We ran r2SCAN ΔSCF on r2SCAN+rVV10 geometries on an O atom (bonded to Mo; accepting an H bond from O) of intact adsorbed MoO2Cl2 on amorphous InGaZnO4 with a surface OH density of 6.9 nm⁻² (coverage 0.86 per nm²) (remark: its lab check passed, but had no case like this; one small patch, and a learned potential made the glass; the surface is metastable, as it has a lower form; partly dissociated, with a bond stretched by over 18%; at best metastable, as a reacted form is lower; a bond of the surface opens) and found that its core-level O 1s binding energy (from the vacuum level of the adsorbate-free surface, calibrated to one measured line) is 535.65 eV, its core-level O 1s binding-energy shift (relative to the substrate's own line) is 1.10 eV, its initial-state part of the O 1s shift (relative to the substrate's own line) is 1.23 eV and its final-state (screening) part of the O 1s shift (relative to the substrate's own line) is -0.13 eV.
We ran r2SCAN on r2SCAN+rVV10 geometries on reacted EtCOOH (turned into C4H9O2 (with CH3 from the slab, on Si)) on a-SiO2 (4.1 Si-CH3/nm²) (coverage 0.69 per nm²) (remark: one small patch, and a learned potential made the glass; other products may be lower) and found that its shift of the vacuum level by the adsorbate (relative to the adsorbate-free surface) is 0.10 eV.